According to HSEsol, an AsGa2InSb2(010) slab (Cm) (6.5 Å thin film) has an E_vac − E_CBM of 4.42 eV. According to MACE-MPA-0 (machine-learned potential), a neutral O monovacancy (4-fold site) in Ba2BiNbO6 (I4/m) (40-site supercell, all Δμ = 0 relative to the elemental phases) has a formation enthalpy of 4.01 eV. At the DFT (PBEsol) level, the (010) surface of Au6In2Sn (C2/m) (8.0 Å film) shows an electron work function of 4.71 eV. At the r2SCAN meta-GGA level, the (10-10) surface of Hf4In2BN (P-3m1) (5.8 Å film) shows a DOS within ~0.2 eV of EF of 0.717 states/eV per atom. According to r2SCAN meta-GGA, a Se substitutional on O (6-fold site) in Ba4Ir2O9 (P-3m1) (substituted fraction x = 1/18) (remark: doubtful) has a DOS within ~0.4 eV of EF of 0.298 states/eV per atom, a spin polarisation near the Fermi level of -33.42 %, a M_tot per cell of 3.867 μ_B and a highest spin moment of any atom of 0.943 μ_B. According to r2SCAN meta-GGA, a Cl substitutional on Se in AsSe3Y4 (Pm-3m) (substituted fraction x = 1/12) has a ΔE_sub of 1.39 eV. At the HSE06 hybrid DFT level, P substituting for C (next to 4 Sn) in Sn2Si2CGe3 (Cmm2) (16.7% P) shows a DOS within ~0.4 eV of EF of 0.075 states/eV per atom. According to HSE06 hybrid DFT, AgInZn4 (F-43m) (remark: doubtful) has a DOS within ~0.4 eV of EF of 0.300 states/eV per atom.